{"compound": "barium palladium copper antimonide BaPd4CuSb2", "space_group": "R-3m", "method": "r²SCAN", "bulk modulus [GPa]": 82}